First-principles data

Calculations on Li2OsFeN6 (space group R-3) (at 16 GPa) with LDA yield a density of electronic states g(E) within roughly 0.2 eV on either side of the Fermi level of 0.585 states/eV per atom and a largest local spin magnetic moment μ_spin of 0.001 Bohr magnetons. With PBEsol, we obtain for Ga3 O6 Sc1 (space group No. 8) ((001) plane strained biaxially by +1%) a computed lowest direct band-gap energy E_dir of 2.732 eV. With PBEsol, we obtain for Mo1 Si8 W3 (space group No. 10) a cell volume per atom of 13.3 A^3/atom. With PBE, we obtain for Br1 Cs1 I5 Rb1 Si1 (space group No. 44) ((001) plane strained biaxially by +1.6%) an average electron effective mass of 0.40 m₀.